When CaO2 (C2/c) (-4.5% biaxial strain parallel to (001)) is calculated with DFT-PBEsol (remark: without LO-TO splitting), the highest-frequency Γ mode without LO–TO splitting is 910 cm⁻¹.

When GeOs2Ti (Fm-3m) is calculated with DFT-PBEsol (remark: without LO-TO splitting), the highest-frequency Γ mode without LO–TO splitting is 254 cm⁻¹.

We ran DFT-r2SCAN on CdCN2 (I-42d) (on the lattice of ZnCN2) (remark: without LO-TO splitting) and found that its highest-frequency Γ mode without LO–TO splitting is 2108 cm⁻¹.

We ran PET-OMat-S+D3(BJ) (machine-learned potential) on ZrSn2S4Se2 (Cm) (+1.5% biaxial strain in the (010) plane) (remark: without LO-TO splitting) and found that its highest-frequency Γ mode without LO–TO splitting is 317 cm⁻¹.

When KTe (Pbam) is calculated with DFT-r2SCAN (remark: without LO-TO splitting), the highest-frequency Γ mode without LO–TO splitting is 158 cm⁻¹.

When F6IrRb (R-3m) is calculated with DFT-PBEsol (remark: without LO-TO splitting), the highest-frequency Γ mode without LO–TO splitting is 649 cm⁻¹.

We ran DFT-PBEsol on Mo4ScTi (F-43m) (remark: without LO-TO splitting) and found that its highest-frequency Γ mode without LO–TO splitting is 346 cm⁻¹.

We ran PET-OMat-S (machine-learned potential) on FeMnZn4 (P4/mmm) (ε = +1.6% along [100], all other strain components zero) (remark: without LO-TO splitting) and found that its highest-frequency Γ mode without LO–TO splitting is 223 cm⁻¹.

We ran rVV10 on Hf2PtS8Sn (P3m1) (remark: without LO-TO splitting) and found that its highest-frequency Γ mode without LO–TO splitting is 341 cm⁻¹.

When H6MgRbRh (F-43m) is calculated with DFT-PBEsol (remark: without LO-TO splitting), the highest-frequency Γ mode without LO–TO splitting is 1886 cm⁻¹.

We ran PET-MAD-S 1.6 (machine-learned potential) on GeIn4S3 (I4/mmm) (remark: without LO-TO splitting) and found that its highest-frequency Γ mode without LO–TO splitting is 203 cm⁻¹.

When AgSSeY (Cmm2) (uniaxial strain ∥ [010]: +1.5%) is calculated with DFT-r2SCAN (remark: without LO-TO splitting), the highest-frequency Γ mode without LO–TO splitting is 300 cm⁻¹.

When AgLiO4Sr2 (P4/mmm) (uniaxial strain ∥ [001]: +1.5%) is calculated with rVV10 (remark: without LO-TO splitting), the highest-frequency Γ mode without LO–TO splitting is 547 cm⁻¹.

We ran MACE-MPA-0 (machine-learned potential) on AgSnZr (P6_3mc) (remark: without LO-TO splitting) and found that its highest-frequency Γ mode without LO–TO splitting is 187 cm⁻¹.

We ran PET-OMat-S (machine-learned potential) on Bi2MgO6 (P4_2/mnm) (-1% biaxial strain parallel to (001)) (remark: without LO-TO splitting) and found that its highest-frequency Γ mode without LO–TO splitting is 632 cm⁻¹.

We ran MACE-MPA-0 (machine-learned potential) on Heusler Ru2SnZr (remark: without LO-TO splitting) and found that its highest-frequency Γ mode without LO–TO splitting is 211 cm⁻¹.